Computed values

Cu2FeSnS4 (space group I-42m), (100) surface, 10.8 Å film; DFT-PBEsol (remark: not the ground state); work function: 5.29 eV
ordered Hf0.25Zr0.75Si2 (space group Cm, no. 8); DFT-PBEsol; longitudinal speed of sound in a polycrystal: 6.869 km/s; transverse speed of sound in a polycrystal: 4.208 km/s; elastic Debye temperature: 546.6 K